DFT results

We ran DFT (r2SCAN) on the S-for-Si substitution at the coincidence interface of TiN(001) on tetragonal MoSi2(110) (substitutional solute on the Si sublattice at 1.4 Å from the interfacial plane, 1.06 nm² per solute, 6:12 supercell matching, rotation 1.7°, in-plane strain in TiN of 2.7% and -3.8%) (remark: not checked against measurements; an idealized interface, with no sites tried inside the TiN) and found that its energy change on moving the solute from a substitutional site in bulk MoSi2 to the segregation site is -1.58 eV. When Cl substituting for Mo at the coincidence interface of tetragonal MoSi2(110) with N-terminated WC-type TaN(0001) (one solute atom per 0.71 nm², matched at 4:9 surface cells, rotated by 0.1°, TaN strained by 2.8% and 2.5%) is calculated with DFT (PBEsol) (remark: not checked against measurements; an idealized interface, with no sites tried inside the TaN), the solute binding energy at the most stable site relative to a substitutional site in bulk MoSi2, negative if bound is -4.16 eV. When Mn_Si at the coincidence interface of tetragonal MoSi2(110) with α-quartz SiO2(0001) terminated by O (substituting for Si 0.2 Å from the interface plane, towards the SiO2, one solute atom per 1.59 nm², matched at 9:7 surface cells, rotated by 19°, SiO2 strained by 4.4% and 4%) is calculated with DFT (r2SCAN) (remark: not checked against measurements; an idealized interface, with no sites tried inside the SiO2; the partner has distorted), the energy change on moving the solute from a substitutional site in bulk MoSi2 to the segregation site is -0.93 eV.